First-principles data

Cs₄KBiTaO₃ (Cmc2₁) by r2SCAN+rVV10 → ρ 4.40 g/cm3, E_compound − E_competing phases 109 meV atom⁻¹, cohesion energy 3.94 eV atom⁻¹, electronic DOS g(E_F) 0.14 per eV per atom
inverse spinel Mg2SnO4 (Imma) by r²SCAN → volume per atom 12 Å³ per atom
Na2Pd2N (P4/mmm) by r²SCAN → ρ 5.76 g/cm3, E_compound − E_competing phases 164 meV atom⁻¹, cohesion energy 3.02 eV atom⁻¹, electronic DOS g(E_F) 0.44 per eV per atom
Mn₄AlB₄ (Immm), (101) face by r²SCAN → surface formation energy 2.2 J/m2
Na6SbP (I41/amd) by r2SCAN+rVV10 → ρ 2.62 g/cm3, E_compound − E_competing phases 32 meV atom⁻¹, cohesion energy 2.13 eV atom⁻¹
Ti₃WCo₂O (Fd3̄m) by r²SCAN → maximum local magnetic moment 1.07 μ_B, saturation magnetization 0.41 T, modulus of the electron spin polarization P(E_F) 59 %, E(lowest non-FM order) − E(FM) 39.3 meV per magnetic atom
CsCu4As2 (R-3m) by r2SCAN+rVV10 → calculated band-gap energy 0.0 eV
LiCoGa2 (Fm-3m) by r2SCAN+rVV10 → bulk modulus 111 GPa
Ba₃SrCaO(O₂)₄ (P4/nmm) by HSE → calculated smallest direct gap 4.01 eV
Na₂CrO₃ (Cc), (001) face by r²SCAN (remark: may be polar) → surface formation energy 0.7 J/m2
KLa₂ThSb₂Te₂ (R3̄m) by r2SCAN+rVV10 → total magnetic moment per atom 0.0 μB per atom
Mg₄Ta₃Mo₆Ga₂C₆ (C2/m) by r²SCAN → total magnetic moment per atom 0.0 μB per atom
Pt₄Zn₁₁Al (I4/mmm), (111) face, slab: large by RPBE (remark: relaxed again to a volume 8% larger than its try's) → C adsorption energy (RPBE) 3.58 eV, O adsorption energy (RPBE) -0.21 eV, ΔE_C* − ΔE_O* (RPBE) 3.80 eV
ErPt (P6₃/mmc) by GGA-PBEsol (remark: 4f moments left out) → total magnetic moment per atom 0.0 μB per atom
Nd₇O₈Te₂ (I4mm) by r2SCAN+D4 → ρ 6.38 g/cm3, E_compound − E_competing phases 110 meV atom⁻¹, electronic DOS g(E_F) 0.15 per eV per atom
W₃Au₂C₂ (P6₃/mmc) by r²SCAN → formation enthalpy 0.0 eV atom⁻¹
HgMoO₄ (C2/c) by r2SCAN+U → calculated band-gap energy 2.6 eV
pyrite PtN₂, (320) face by r²SCAN (remark: may be polar) → surface formation energy 2.7 J/m2
CO₂ (Cmce) by HSE → calculated band-gap energy 8.4 eV
Na2Nb2Si3O12 (C2/c) by HSE → calculated smallest direct gap 4.91 eV
TiN by r²SCAN → ρ 5.42 g/cm3, E_compound − E_competing phases -67 meV atom⁻¹, cohesion energy 6.68 eV atom⁻¹, electronic DOS g(E_F) 0.41 per eV per atom [experiment: density = 5.43 g/cm³ (theoretical density), cohesive energy = 305 kcal/mol]
CuAl(PO4)F (P-1) by r²SCAN → volume per atom 10 Å³ per atom
CaPb2WO6 (P21/c) by r2SCAN+rVV10 → shear modulus 31 GPa, tensile modulus 87 GPa
CuScS₂ (P3m1), (011̄2) face by r²SCAN → surface formation energy 0.6 J/m2